DD-PBE0 on HSE06 geometries run on alpha-quartz silica, complex of tin replacing silicon and sulfur replacing oxygen (Sn_Si–S_O), charge -1, spin 1/2, about C1 symmetry, nucleus: S with 1 Si at 2.04 Å and 1 Sn at 2.49 Å, part of the defect, 2.49 Å from the atom with the most spin (remark: the isotropic part lacks core polarization) finished: A_iso(³³S) = 44.9 MHz, anisotropic ³³S hyperfine parameter b (A∥ = a + 2b) = 31.5 MHz
HSE06 on r²SCAN+rVV10 geometries run on a free-standing (010) film of 6 cation layers cut from non-polar orthorhombic (Pbcn) HfO2, indexed on a 4.9 × 5.7 × 5.2 Å cell, with 2 H2O taken up on each face per 25 Å² cell (remark: not checked against measurements; it may have no barrier to the lower form; only metastable) finished: ΔE vs. bulk m-phase (P21/c) and free H₂O at 0 K = 56.4 meV per cation